DFT results

Formula	Symmetry	System	Functional	Calculated E_gap [eV]	measured
CaB2SiO6	R-3	-1% biaxial strain in the (11-20) plane	DFT (LDA)	5.73	-
orthorhombic BW	-	-2.4% uniaxial strain along [010]	HISS	0.00	unstrained BW (β, orthorhombic Bf CrB-type, Cmcm): band gap = 0 eV (metallic, no gap)
S2Se4Sn2Zr	P3m1	-	hybrid DFT (HSE06)	1.00	-
Hf2InTi	P4/mmm	-	hybrid DFT (HSE06)	0.00	-
F6LaSc	Fm-3m	on the lattice of LaGaF6	hybrid DFT (HSE06)	9.49	-
Ge3Mo2Si5W2	I4mm	-	HISS	0.00	-
Al2CdGeN4	I-42m	-	N12	2.34	-
scheelite CaO4W	-	-	ωB97X	11.08	-
Ca4BiTeSBr	I-4m2	-	r2SCAN0	2.78	-
CO2	R-3c	at 1 GPa	r2SCAN+D3(BJ)	7.42	-
Mg2Al2O5	Ima2	-	hybrid DFT (HSE06)	5.03	-
LaRb2Te4Y	P2/m	-	HSE12s	2.08	-